Calculated properties

B3LYP-D4/C-PCM with no outer waters run on [RuO2F2(OH)]⁻ in aqueous solution, trigonal bipyramidal, triplet finished: minimum bond length r_min(Ru–F) = 1.957 Å, longest Ru–F bond = 1.966 Å, Ru–oxo bond length = 1.711 Å, length of the Ru–O(H) bond = 1.878 Å
B3LYP-D4/C-PCM with no outer waters run on [RuO2F3(H2O)]⁻ in aqueous solution, distorted octahedral, triplet finished: minimum bond length r_min(Ru–F) = 1.953 Å, longest Ru–F bond = 1.958 Å, shortest bond length from Ru to oxo = 1.701 Å, longest bond length from Ru to oxo = 1.712 Å, Ru–OH2 bond length = 2.304 Å
B3LYP-D4/C-PCM with no outer waters run on [RuF2(OH)3(H2O)]⁻ in aqueous solution, octahedral coordination, spin triplet finished: minimum bond length r_min(Ru–F) = 1.962 Å, longest Ru–F bond = 2.009 Å, smallest Ru–O bond length to a hydroxido ligand = 1.926 Å, maximum Ru–OH bond distance = 1.947 Å, Ru–OH2 bond length = 2.166 Å
B3LYP-D4/C-PCM with no outer waters run on [RuF3(OH)2(H2O)]⁻ in aqueous solution, octahedral coordination, spin triplet finished: minimum bond length r_min(Ru–F) = 1.921 Å, longest Ru–F bond = 2.007 Å, smallest Ru–O bond length to a hydroxido ligand = 1.918 Å, maximum Ru–OH bond distance = 1.945 Å, Ru–OH2 bond length = 2.142 Å
B3LYP-D4/C-PCM with no outer waters run on aqueous [RuOF4(H2O)], octahedral, triplet finished: minimum bond length r_min(Ru–F) = 1.848 Å, longest Ru–F bond = 1.892 Å, Ru–oxo bond length = 1.667 Å, Ru–OH2 bond length = 2.212 Å